First-principles data

Compound & Symmetry & System & Method & Remark & Isotropic ⁹¹Zr hyperfine coupling a [MHz] \\
\hline
monoclinic ZrO2 & P21/c & C on O's site next to Hf on Zr's site, charge -1, spin 1/2, on the O site with 4 Zr at a mean 2.21 Å, about C1 symmetry, nucleus: Zr with 6 O at 2.06 to 2.33 Å and 1 C at 2.19 Å, 2.19 Å from the atom with the most spin & PBEsol on HSE06 geometries & this charge is never the stable one; the isotropic part is numerically unsure by about 3 MHz; the isotropic part lacks core polarization & -30.1 \\